Compound & System & Functional & Remark & Base-10 logarithm of the per-molecule reaction rate in s⁻¹ at 200 °C and p(co-reactant) = 100 Pa & Base-10 logarithm of the per-molecule reaction rate in s⁻¹ at 300 °C and p(co-reactant) = 100 Pa & Base-10 logarithm of the per-molecule reaction rate in s⁻¹ at 400 °C and p(co-reactant) = 100 Pa \\
\hline
gas-phase reaction IrCl(CO)2 + H2 → IrH(CO)2 + HCl & - & transition-state theory on PBE0-D3(BJ) & not checked against measurements; the saddle lies below the separated products; oxidative addition wasn't searched & -2.9 & -0.9 & 0.5 \\
gas-phase reaction MoO2(Me-amd)2 + H2 → MoO2H(Me-amd) + HMe-amd & Me-amd: N,N'-dimethylacetamidinato & transition-state theory on ωB97M(2)//PBE0-D3(BJ) & not checked against measurements & -9.7 & -7.4 & -5.8 \\
gas-phase reaction Zn(iPr)2 + H2O → Zn(iPr)(OH) + C3H8 & - & transition-state theory on ωB97M(2)//PBE0-D3(BJ) & not checked against measurements; the barrier from the reactants' complex may be much higher & -6.5 & -4.9 & -3.8 \\
gas-phase reaction La(OMe)3 + NH3 → La(NH2)(OMe)2 + MeOH & - & transition-state theory on ωB97M-V & not checked against measurements; the saddle lies below the separated products; the reactants first form a complex; the barrier from the reactants' complex may be much higher & -1.7 & -0.1 & 1.1 \\
gas-phase reaction Te(OiPr)2 + H2O → Te(OH)(OiPr) + iPrOH & - & transition-state theory on ωB97M(2)//PBE0-D3(BJ) & not checked against measurements; the barrier from the reactants' complex may be much higher & -5.2 & -3.9 & -3.0 \\
gas-phase reaction Rh(iPr-amd)(chd) + NH3 → Rh(NH2)(chd) + HiPr-amd & chd: 1,3-cyclohexadiene, iPr-amd: N,N'-diisopropylacetamidinato & transition-state theory on ωB97M(2)//PBE0-D3(BJ) & not checked against measurements; the saddle lies below the separated products; the barrier from the reactants' complex may be much higher & -4.2 & -1.8 & -0.1 \\
the gas-phase reaction Nb(NtBu)(NEt2)3 + H2 → Nb(NtBu)H(NEt2)2 + HNEt2 & - & transition-state theory on ωB97M-V//PBE0-D3(BJ) & not checked against measurements & -9.5 & -7.3 & -5.7 \\
gas-phase reaction VMe4 + NH3 → VMe3(NH2) + CH4 & - & transition-state theory on PBE0-D3(BJ) & not checked against measurements; the barrier from the reactants' complex may be much higher & -4.7 & -3.5 & -2.6 \\